{"formula": "Zr4Zn2In5", "sg": "P2/m", "xc": "r2SCAN+rVV10 with HSE06's edges", "Schottky barrier EC − EF at the junction with GaN(10−10) (r2SCAN+rVV10, HSE06-corrected band edges) [eV]": 0.74, "hole barrier height Φh of the Schottky contact to GaN(10−10), calculated with r2SCAN+rVV10 and HSE06 band-edge positions [eV]": 2.51}